Crystal; System; Theory; Remark; Cl 2p3/2 core ionization energy (relative to the vacuum level of the surface with no adsorbate, calibrated using one experimental peak) [eV]
bare monoclinic HfO2(001); "Cl atom (bonded to B, and to 2 Hf of the surface; one of 2 alike) of intact adsorbed BCl3, coverage 0.95 per nm²"; PBEsol ΔSCF on r2SCAN+rVV10 geometries; "its lab check passed, but had no case like this; the surface is metastable, as it has a lower form; at best metastable, as a reacted form is lower; a bond of the surface opens"; 205.21